Simulation summary

| Compound | Case | Theory | Nearest-neighbour I_ads–Co_surf distance [Å] | Nearest-neighbour I_ads–Si_surf distance [Å] |
|---|---|---|---|---|
| atomic I adsorbed on Co/Si-terminated CoSi(100) precovered with 1.3 iPr-amd per nm² | 1.56 nm² cell, iPr-amd: N,N'-diisopropylacetamidinate | rev-vdW-DF2 | 2.65 | 2.92 |